Computed values

According to PBEsol+DMFT at 600 K with a fixed double counting, paramagnetic, C1 Co3 Ni3 in P-3m1 (double counting: fixed, bands: pbesol, kelvin: 600) has a band gap of the paramagnetic state from DMFT of 0.0 eV, a m*/m_band (DMFT) of 1.95, an electronic specific heat coefficient γ per formula unit from dynamical mean-field theory of 66.7 mJ/(mol K²), a max. long-lived local moment mz (DMFT, PM phase) of 0.74 Bohr magnetons and a max. local √⟨m_z²⟩ (DMFT) of 1.61 Bohr magnetons.